Computed values

Compound, Space group, Method, Remark, Formation energy from the elements [eV atom⁻¹]
YScPd2, P4/mmm, PET-MAD-S 1.6 (machine-learned potential), -, -0.9
MgCu3O4, Cmmm, SOGGA, doubtful: the cell's symmetry or starting geometry may have kept it from a lower structure, -1.0
K2PtSb2, Cmcm, r²SCAN, -, -0.6
Ta3NbNi2Si4, Cm, MACE-MPA-0 (machine-learned potential), -, -0.7
CoPt3, P4/mmm, r²SCAN, -, -0.1
Ta2NbMoSe8, P-6m2, HSE06, doubtful: it includes the strain energy of another functional's geometry, -0.9
BaSrMgS2Br2, Cmcm, MS2, doubtful: it includes the strain energy of another functional's geometry, -2.1
KAgSe, P4/nmm, r²SCAN, -, -0.8
TaWCr2, Fm-3m, HSE06, doubtful: it includes the strain energy of another functional's geometry, 0.4
Cu4Cd2HfSnS8, Amm2, PBEsol, doubtful: it relaxed to a cell whose proportions differ from the given one's by over 8%, -0.6
AgAuHgO4, P-1, MACE-MPA-0 (machine-learned potential), -, -0.3
PtPdSi2, Pmc2_1, r²SCAN, -, -0.6
TiCr5Si2, P-4m2, r²SCAN, -, -0.2
InSbTe3, P2/m, rev-vdW-DF2, -, -0.2
Cr2Pd2C, R-3m, r2SCAN+rVV10, doubtful: it includes the strain energy of another functional's geometry, 0.0
TaVCuPtPd12, Immm, r2SCAN+SOC, doubtful: it includes the strain energy of another functional's geometry, -0.3
Co2Ga2Sn, P-3m1, HSE06, -, 0.1
Lu2C3N6, R32, r2SCAN+rVV10, doubtful: it includes the strain energy of another functional's geometry, -0.9
SrLa2Sn2, P4/mbm, AM05, -, -0.7
ordered BiI0.5Br2.5, P1, r2SCAN+D3(BJ), -, -1.0
monoclinic LaTaO4, P2_1/c, mBEEF, doubtful: it includes the strain energy of another functional's geometry, -3.5
Ca2Ga2O5, Ima2, PBEsol, -, -2.5
Mn9SiGe2, P-3m1, HSE06, doubtful: the cell isn't fully relaxed, 0.0
Ti3NSe, Cmcm, PBEsol, -, -1.4
CaB2SiO6, R-3, LDA, doubtful: it includes the strain energy of another functional's geometry, -3.1
ordered Hf1.5Ti1.5Al0.75In0.25, Fmm2, PBEsol, -, -0.2
ordered LaPdSi0.5Ge1.5, Amm2, PBEsol, -, -0.9
WRhPt3Ni, Cmcm, PBEsol, -, -0.2
Fe5Ir4, I4/mmm, MACE-MPA-0 (machine-learned potential), not the ground state, 0.0
La3NiSn, P63/mmc, LDA, doubtful: it includes the strain energy of another functional's geometry, -0.4
Ta6Mo3W2Co, Immm, PET-OMat-S (machine-learned potential), -, -0.1
CsRb3Pd2Se4, Cm, PBEsol, -, -0.9